Compound, Case, Theory, ⟨Mn–C⟩ [Å], Shortest intermolecular hydrogen–hydrogen contact distance [Å], min. intermol. C-H dist. [Å], Shortest intermolecular carbon–carbon contact distance [Å]
"solid Mn(C10H27Si3)(C9H21Si2) (C10H27Si3 has SMILES C[Si](C)(C)[C-]([Si](C)(C)C)[Si](C)(C)C, C9H21Si2 has SMILES C[Si](C)(C)C=C[CH-][Si](C)(C)C)", "molecular crystal, space group P-1, 2 formula units per primitive cell", rev-vdW-DF2, 2.222, 2.14, 2.88, 3.61